Simulation summary

Cd2 Se3 Zn1 (P3m1, #156), (11-20) facet, 4.2-Å-thick slab; DFT-HSE06; electron affinity: 3.4 eV
LaPdZn (Pnma); SOGGA (remark: doubtful: it includes the strain energy of another functional's geometry); formation energy: -0.6 eV/atom
VO (vanadium monoxide) (P4/nmm, #129), neutral hydrogen interstitial (H<sub>i</sub>), 32-atom simulation cell, O-rich chemical potentials; AM05 (remark: doubtful: it includes the strain energy of another functional's geometry); formation energy: 1.3 eV
Cs<sub>2</sub>UO<sub>2</sub>Cl<sub>4</sub> (cesium uranyl tetrachloride) (C2/m, #12), neutral uranium vacancy (VU), vs. pure elements, 36 atoms/cell; N12 (remark: doubtful: it includes the strain energy of another functional's geometry); formation energy: 14.4 eV
ordered Ba<sub>1.5</sub>Ca<sub>0.5</sub>GeO<sub>4</sub> (P-3m1, #164); DFT-PBEsol; calculated widest gap near the Fermi level: 4.315 eV; calculated gap between filled and empty levels: 4.315 eV
hollandite KCr<sub>4</sub>O<sub>8</sub>; HSEsol; largest spin moment on one atom: 2.133 μB
ordered MoS<sub>0.5</sub>SeTe<sub>0.5</sub> (Cm, #8), 2D sheet, 4L; HSE06+D3 (remark: doubtful); ionization potential: 5.0 eV
Mg3 O11 Ta6 (P-3m1, #164), selenium substitutional on oxygen (SeO) (next to 4 Ta), 1 in every 22 substituted; DFT-HSE06; calculated widest gap near the Fermi level: 0.727 eV; calculated gap between filled and empty levels: 0.727 eV
Co3 Ge1 Ni1 Si1 (Pmn2<sub>1</sub>, #31), neutral nickel-on-cobalt antisite defect (NiCo) (next to 5 Co, 3 Ge, 3 Ni and 2 Si), 24-atom supercell; DFT-r2SCAN; mean outward shift of the defect site's first shell of neighbours: 0.002 Å; largest shift of a host atom: 0.027 Å
Bi1 Ga3 (P4mm, #99), germanium substitutional on gallium (GeGa) (next to 4 Bi and 4 Ga), 1 in every 24 substituted; DFT-PBEsol; lattice constant a: 4.017 Å; lattice constant c: 5.430 Å; mean distance from the doped site to its 8 nearest neighbours: 2.943 Å; change in volume per atom: 0.246 %
FeZnO3 (R-3), In substituting for Zn, 1 in 8; DFT-r2SCAN; lattice constant a: 5.050 Å; lattice constant c: 13.76 Å; mean distance from the doped site to its 3 nearest neighbours: 2.101 Å; change in volume per atom: 1.919 %
Bi1 La2 O2 (I4/mmm, #139), yttrium substitutional on bismuth (YBi), 1 in every 5 substituted; DFT-PBEsol; substitution energy: 2.2 eV
ordered Cd<sub>0.5</sub>Zn<sub>0.5</sub>S (Pmn2<sub>1</sub>, #31), (110) facet, 13.7-Å-thick slab; MS-B86bl; calculated band gap: 2.1 eV
Ga1 In6 Sn2 (C2/m, #12), (001) facet, 10.1-Å-thick slab; mBEEF (remark: doubtful); work function: 4.0 eV
RbHSeO4 (P1); DFT-HSE06; calculated widest gap near the Fermi level: 6.013 eV; calculated gap between filled and empty levels: 6.013 eV
La2Pd4InGe3 (P-4m2), neutral O interstitial, 30-atom cell, from the pure elements; SevenNet-l3i5 (machine-learned potential); formation energy: -2.0 eV